r2SCAN+rVV10 run on Na3BiSe3 (P213) finished: mean refractive index change per unit pressure = 96.63 10⁻³ per GPa, maximum stress-optic coefficient = 49.28 per TPa, maximum acousto-optic figure of merit M2 for longitudinal waves = 328.22 10⁻¹⁵ s³/kg, maximum n⁷p²/(ρv) for Brillouin scattering = 4193 10⁻⁹ m² s/kg
r2SCAN+rVV10 run on TlLaS2 (#166) finished: mean refractive index change per unit pressure = 23.08 10⁻³ per GPa, maximum stress-optic coefficient = 35.43 per TPa, maximum acousto-optic figure of merit M2 for longitudinal waves = 57.30 10⁻¹⁵ s³/kg, maximum n⁷p²/(ρv) for Brillouin scattering = 1690.2 10⁻⁹ m² s/kg
r2SCAN+rVV10 run on In6Ga2SeS7 (#6) finished: mean refractive index change per unit pressure = 82.26 10⁻³ per GPa, maximum stress-optic coefficient = 31.78 per TPa, maximum acousto-optic figure of merit M2 for longitudinal waves = 299.51 10⁻¹⁵ s³/kg, maximum n⁷p²/(ρv) for Brillouin scattering = 4484 10⁻⁹ m² s/kg
r2SCAN+rVV10 run on SiS2 (Pna21) finished: mean refractive index change per unit pressure = 33.19 10⁻³ per GPa, maximum stress-optic coefficient = 21.75 per TPa, maximum acousto-optic figure of merit M2 for longitudinal waves = 38.18 10⁻¹⁵ s³/kg, maximum n⁷p²/(ρv) for Brillouin scattering = 1380 10⁻⁹ m² s/kg